Computed values

## calcium at the Σ7 (321)[1̄11] symmetric tilt grain boundary in body-centered cubic molybdenum, one impurity atom per 0.93 nm²
RPBE results
remark: the same calculation in r2SCAN missed its lab check
E_seg at the most favorable segregation site, relative to a substitutional site in bulk Mo (negative if bound): -1.71 eV

## interfacial Sc at coincident Mo(110)/Ru(0001), interface of 15:16 surface cells, lattices rotated 24.7° relative to each other, Ru strain components 3% and 0.9%, one Mo atom per 1.05 nm² replaced by the solute at 1.2 Å from the interface
r2SCAN results
remark: not checked against measurements; an idealized interface, with no sites tried inside the Ru
energy change on moving the solute from a substitutional site in bulk Mo to the segregation site: -0.37 eV